Calculated properties

α-quartz SiO2(0001) with 9.7 geminal silanols per nm², etch step (*O)2SiF(OH) + HF(g) + HF(g) → (*O)SiF2(OH) + *OH + HF(g) (HF breaking the Si-O back bond, with a second HF as the proton's relay), 1.44 nm² cell by rev-vdW-DF2//r2SCAN+rVV10 (remark: not checked against measurements) → co-adsorption energy of both molecules before reaction (negative if bound) -1.10 eV, reaction energy (from the separated reactants to the separated products) 0.00 eV, reaction energy (from the separated reactants to the separated products, at the best site found) -0.25 eV, reaction energy (from the separated reactants to the adsorbed products, before desorption) -0.50 eV